DFT results

r²SCAN+rVV10 predicts that the reaction SiH2Cl2(g) + H* → SiH2Cl* + HCl(g) (exchange with a surface group; the molecule's Cl atom bonds to the surface group's H atom, and the rest of the molecule stays on the surface) at a surface N atom on H-passivated GaN(000$\bar{1}$) (H on 3 of every 4 surface atoms, 1.05 nm² slab cell) has a zero-point correction to the adsorption energy before reaction of 0.05 eV and a zero-point correction to the reaction energy (from the separated reactants to the separated products) of -0.13 eV. r²SCAN+rVV10 gives the reaction N-H* + AlCl3 → N-AlCl2* + HCl (first ligand exchange) on Si(100)-2×1 saturated with coadsorbed NH$_2$ and H (one pair per dimer, all NH$_2$ on one side of the row) (A$_{cell}$ = 1.18 nm²) a zero-point correction to the adsorption energy before reaction of 0.08 eV and a zero-point correction to the reaction energy (from the separated reactants to the separated products) of -0.07 eV. r²SCAN+rVV10 gives the ligand transfer F* + Hacac → acac* + HF, which hands acac to a top Sr atom (originally bonded to 7 F) on SrF$_2$(111) surface (1.29 nm² slab cell) a zero-point correction to the adsorption energy before reaction of 0.05 eV and a zero-point correction to the reaction energy (from the separated reactants to the separated products) of -0.06 eV. r²SCAN+rVV10 predicts that the ligand transfer F* + B(CH3)3 → CH3* + BF(CH3)2, which hands CH3 to a top Al atom (originally bonded to 6 F) on α-AlF3(01-12) at its sixfold site (1.92 nm² cell) has a zero-point correction to the adsorption energy before reaction of 0.08 eV and a zero-point correction to the reaction energy (from the separated reactants to the separated products) of -0.01 eV. r²SCAN+rVV10 predicts that the reaction O-H* + Al2Cl6 → O-Al2Cl5* + HCl (first ligand exchange) on α-Al$_2$O$_3$(0001) hydroxylated to 15.3 bridging OH/nm² (A$_{cell}$ = 1.37 nm²) (remark: a bond of the adsorbed molecule has already changed) has a zero-point correction to the adsorption energy before reaction of 0.05 eV. r²SCAN+rVV10 gives the ligand transfer F* + Al(CH3)3 → CH3* + AlF(CH3)2, which hands CH3 to a top Hf atom (originally bonded to 6 F; already with 2 CH3 in place of as many F) on HfF$_4$(100) surface (1.52 nm² slab cell) a zero-point correction to the adsorption energy before reaction of 0.1 eV. r²SCAN+rVV10 predicts that the reaction O-In(NMe2)2* + NH3 → O-In(NH2)(NMe2)* + HNMe2 (co-reactant's ligand exchange; following O-H* + In(NMe2)3 → O-In(NMe2)2* + HNMe2; the grafted In is bonded to one O and one OH of the surface) on SiO$_2$(101) (α-cristobalite, 4.9 single silanols/nm²) (A$_{cell}$ = 1.63 nm²) (remark: the starting surface has a lower form) has a zero-point correction to the adsorption energy before reaction of 0.11 eV and a zero-point correction to the reaction energy (from the separated reactants to the separated products) of 0.04 eV.